DFT results

NiRhO(PO4) in C2/c | r2SCAN+U | largest atomic moment 1.69 μB | magnetisation 0.00 T | lead of parallel spins over the best other order -7 meV per magnetic atom
CrTiVO6 in P42nm | PBE | largest atomic moment 2.02 μB | magnetisation 0.38 T | size of the spin polarisation at Fermi level 100 % | lead of parallel spins over the best other order 7 meV per magnetic atom
SrMnH8 in P42/nmc | PBE | largest atomic moment 0.79 μB | magnetisation 0.00 T | lead of parallel spins over the best other order -4 meV per magnetic atom
FeOF (iron oxyfluoride) in P21/c | HSE06 | largest atomic moment 3.85 μB | magnetisation 0.00 T [lab value: FeOF (tetragonal, P42/mnm): ordered moment 4.8 μB (for Fe, neutron diffraction)]
Ba2CuO2Cl2 in I4/mmm | r2SCAN+rVV10 | largest atomic moment 0.50 μB | magnetisation 0.00 T
CsCu2F7 in P2/c | r2SCAN | largest atomic moment 1.10 μB | magnetisation 0.00 T | lead of parallel spins over the best other order -206 meV per magnetic atom
V4O5F in C2 | r2SCAN+U | largest atomic moment 1.78 μB | magnetisation 0.00 T | lead of parallel spins over the best other order -46 meV per magnetic atom
Ba2CaBiO6 in R-3 | PBE | largest atomic moment 0.16 μB | magnetisation 0.07 T | size of the spin polarisation at Fermi level 92 % | lead of parallel spins over the best other order 5 meV per magnetic atom
CrNbVO6 in P42nm | r2SCAN | largest atomic moment 2.34 μB | magnetisation 0.50 T | lead of parallel spins over the best other order 13 meV per magnetic atom
U9N8 in C2/m | r2SCAN (remark: the magnetic order is undecided) | largest atomic moment 1.56 μB | magnetisation 0.00 T | size of the spin polarisation at Fermi level 0.0 % | lead of parallel spins over the best other order -2 meV per magnetic atom
Li2Cr3RuO8 in R3m | r2SCAN | largest atomic moment 2.24 μB | magnetisation 0.00 T | lead of parallel spins over the best other order -108 meV per magnetic atom
SrCaMnAlO5 in Cm | r2SCAN+U+rVV10 | largest atomic moment 3.24 μB
KCo2TcS4 in Cm | r2SCAN+rVV10 (remark: the magnetic order is undecided) | largest atomic moment 1.37 μB | magnetisation 0.12 T | size of the spin polarisation at Fermi level 100 %
gamma′-tetranickel nitride | PBEsol | largest atomic moment 0.64 μB | magnetisation 0.32 T | size of the spin polarisation at Fermi level 40 % | lead of parallel spins over the best other order 33 meV per magnetic atom
CsNiCrF6 in Imma | r2SCAN | largest atomic moment 2.38 μB | magnetisation 0.00 T | lead of parallel spins over the best other order -9 meV per magnetic atom
4H-BaRhO3 in P63/mmc | r2SCAN | largest atomic moment 0.53 μB | magnetisation 0.17 T | size of the spin polarisation at Fermi level 98 % | lead of parallel spins over the best other order 16 meV per magnetic atom